DFT results

Crystal	Symmetry	Theory	ρ [g/cc]	ΔE vs. competing phases [meV per atom]	Atomisation energy per atom [eV/atom]
rhombohedral Mg$_5$SeS$_4$	R-3m	r2SCAN+rVV10	3.03	8	4.05